hydroxylated wz-ZnO(0001) (5.6 μ-OH nm⁻²), surface Zn atom (bonded to 3 O, and to O of the adsorbate; 1.4 Å below the adsorbate-free surface's top heavy atom; one of 3 alike) beside the adsorbed product of the step OH* + MeSO3H → O3SMe* + H2O, at a coverage of 0.92/nm² by r2SCAN+rVV10 (remark: the slab has an unscreened polarization field; the product may have lower forms) -> d_min(Zn–O) 1.93 Å, Zn-O bond length (max) 1.97 Å, r(Zn_surf–O_ads) 2.16 Å
clean a-InGaZnO4 slab, surface Zn atom (bonded to 3 O, and to N of the adsorbate; 1.5 Å below the adsorbate-free surface's top heavy atom) beside intact adsorbed Zr(NMe2)4, at a coverage of 0.86/nm² by r2SCAN+rVV10 (remark: one small patch, and a learned potential made the glass; partly dissociated, with a bond stretched by over 18%) -> d_min(Zn–O) 1.96 Å, Zn-O bond length (max) 2.02 Å, r(Zn_surf–N_ads) 2.05 Å